Computed values

Compound	Space group	Theory	Energy width ΔE of the hyperbolic window [eV]	Absorptive part ε2 of the interband dielectric function averaged from 800 to 2500 nm
Cu5AgZn6	Cmmm	r2SCAN meta-GGA	0.00	4.4
LaPtZn4	Pmma, no. 51	r2SCAN meta-GGA	0.00	39
TiPd6Cu	P4/mmm, no. 123	r2SCAN meta-GGA	0.00	43
La3HfN4	Cmmm, no. 65	r2SCAN meta-GGA	0.00	2.1
Cu5GaSi	Cmcm, no. 63	r2SCAN meta-GGA	0.00	43
TiPd5Ag2	I4/mmm, no. 139	r2SCAN meta-GGA	0.00	49
Sc2Mg2Pd	I4/mmm	r2SCAN meta-GGA	0.00	34
AcMg2In2	I4/mmm	r2SCAN meta-GGA	0.00	35
CaAu2Al3	C2/m, no. 12	r2SCAN meta-GGA	0.00	48
Y2Pt9Al16	Immm, no. 71	r2SCAN meta-GGA	0.00	35
Pd2Cu5Si	Pbam, no. 55	r2SCAN meta-GGA	0.00	47
Sr3Ni6Sb4P2	Immm, no. 71	r2SCAN meta-GGA	0.00	26
YPd7Cu5	Imm2, no. 44	r2SCAN meta-GGA	0.00	37
Sr2MgGa2	C2/m, no. 12	r2SCAN meta-GGA	0.00	26
Sc3Ti2NbN6	C2/m, no. 12	r2SCAN meta-GGA	0.06	16
MgPd5Zn6	Immm, no. 71	r2SCAN meta-GGA	0.00	31
La6PdZn5	Cmmm, no. 65	r2SCAN meta-GGA	0.00	37
ScCu9Sn2	R-3m, no. 166	r2SCAN meta-GGA	0.00	65
Cu8AuZn4	Pmm2	r2SCAN meta-GGA	0.00	37
SrYAg2	Amm2, no. 38	r2SCAN meta-GGA	0.00	38
PaPdSi	P3m1, no. 156	r2SCAN meta-GGA	0.00	31
La2Ag5Zn5	Pmmm	r2SCAN meta-GGA	0.00	46
Ba3Ag4Zn4	Immm, no. 71	r2SCAN meta-GGA	0.00	42
Mg5Ag6Au	Immm, no. 71	r2SCAN meta-GGA	0.00	26
Y3MgAgAu2Cd2	Amm2	r2SCAN meta-GGA	0.00	33
La2Cu3Si	Fmmm, no. 69	r2SCAN meta-GGA	0.00	41
Ca3AuGa2	Cmmm, no. 65	r2SCAN meta-GGA	0.00	26
Mg5Au3	I4/mcm	r2SCAN meta-GGA	0.00	69
Y2Th	R-3m, no. 166	r2SCAN meta-GGA	0.00	45
Y2Pd2Cu	Immm, no. 71	r2SCAN meta-GGA	0.00	39
BaAg2	P6/mmm, no. 191	r2SCAN meta-GGA	0.00	21
Nb2SeS3	P3m1, no. 156	r2SCAN+rVV10	0.00	3.2